Simulation summary

Formula; Symmetry; Theory; Remark; ScRuSi–ScFeSi mixing energy (P-62m endmembers as reference) [meV atom⁻¹]
RuFe2Sc3Si3; Amm2; r2SCAN+SOC; doubtful: it includes the strain energy of another functional's geometry; 3.140